Mg4Sb2N in I4/mmm by DFT (r2SCAN) => calculated electronic band gap 0.00 eV